Simulation summary

We ran r²SCAN on a defect pair of Cd replacing In and Si replacing In (CdIn–SiIn) in ZB InP (charge 0, atom: Cd with 4 P at 2.54 to 2.61 Å, part of the defect) and found that its QTAIM atomic charge of Cd in the ground state is 0.61 e.
We ran r²SCAN on Ag replacing Cd (AgCd) in zinc blende CdTe in F-43m (charge -1, atom: Cd with 4 Te at 2.80 to 2.85 Å, 4.6 Å from the defect) and found that its QTAIM atomic charge of Cd in the ground state is 0.59 e and its Cd Bader charge variation ΔQ with respect to the perfect lattice is -0.01 e.